## MnRuAs6 (space group C2/m)
r2SCAN results
Ru quadrupolar coupling constant CQ (absolute value): 12.9 MHz
highest Ru NQR frequency: 3.75 MHz

## Sn2Ni4Y (space group I4/mcm, No. 140)
r2SCAN results
V/N: 16.0 Å³ per atom